DFT results

MACE-MPA-0 (machine-learned potential) run on NiAgCu2 in #99 (remark: without LO-TO splitting) finished: highest zone-center phonon frequency = 227 cm-1
PET-OMat-S (machine-learned potential) run on CdSnMoO6 in #149 (remark: without LO-TO splitting) finished: highest zone-center phonon frequency = 692 cm-1
SevenNet-l3i5 (machine-learned potential) run on ScInN2 in #12 (remark: without LO-TO splitting) finished: highest zone-center phonon frequency = 554 cm-1
SevenNet-0 (machine-learned potential) run on BaSrF2I2 in #11 (remark: without LO-TO splitting) finished: highest zone-center phonon frequency = 321 cm-1